Computed values

Q: What does rSCAN give for a (0001)-oriented surface of rh-indium oxide (thickness t = 9.6 Å)?
A: The E_vac − E_VBM is 6.7 eV.
Experimentally, In2O3 (Ia-3) has an ionisation energy of 8.15 eV.

Task: estimate the PBE+D3(BJ) result for a nanosheet of Pb3SnO4 [Pm, #6] (layer count 2) (remark: doubtful).
Answer: E_vac − E_VBM 4.9 eV

Q: What does MS2 give for a sheet of PbSb2Te4?
A: The E_vac − E_VBM is 5.1 eV.

Task: estimate the r²SCAN+D3(BJ) result for a (10-10)-oriented surface of Zn3Si2GeN6 [P31m, #157] (thickness t = 9.4 Å).
Answer: E_vac − E_VBM 5.3 eV

Q: What does LDA give for a sheet of WMoTe4 [C2/m] (2 layers)?
A: The E_vac − E_VBM is 5.0 eV.

Task: estimate the PBEsol result for a nanosheet of HfZrS2Se2.
Answer: E_vac − E_VBM 5.9 eV

Q: What does RPBE give for a nanosheet of arsenic nitride (AsN) [Cmc21, #36] (layer count 2)?
A: The E_vac − E_VBM is 4.8 eV.

Task: estimate the PBEsol result for a (010)-oriented surface of lanthanum tantalate (LaTaO4) [Cmc21, #36] (thickness t = 14.7 Å).
Answer: E_vac − E_VBM 6.3 eV

Q: What does PBEsol give for a (11-20)-oriented surface of LiNbO3-type lithium tantalate (thickness t = 10.3 Å)?
A: The E_vac − E_VBM is 6.8 eV.

Task: estimate the PBEsol result for a (11-20)-oriented surface of CuPt-ordered GaAlAs2 (thickness t = 8.0 Å).
Answer: E_vac − E_VBM 5.2 eV

Task: estimate the LDA result for a sheet of MoSeTe [P-3m1] (4 layers).
Answer: E_vac − E_VBM 5.1 eV

Task: estimate the PBEsol+U result for a (0001)-oriented surface of ilmenite nickel titanate (thickness t = 18.4 Å).
Answer: E_vac − E_VBM 7.8 eV